First-principles data

When a 3-layer stack of BN in Ab Ca Ab stacking (stacking sequence read from the bottom up, capital letters denote anions) is calculated with rev-vdW-DF2 (remark: not checked against measurements), the difference in mean electrostatic potential at the atomic sites (layer 2 minus layer 1, counted from the bottom) is -104.2 mV and the difference in mean electrostatic potential at the atomic sites (layer 3 minus layer 2, counted from the bottom) is 104.2 mV.

We ran HSE06 on r2SCAN+rVV10 geometries on a 3-layer stack of WSe2 in AbA CaC AbA stacking (sites lettered from the bottom, anions in capitals) (remark: not checked against measurements) and found that its difference in mean electrostatic potential at the atomic sites (layer 2 minus layer 1, counted from the bottom) is 50.5 mV and its difference in mean electrostatic potential at the atomic sites (layer 3 minus layer 2, counted from the bottom) is -50.5 mV.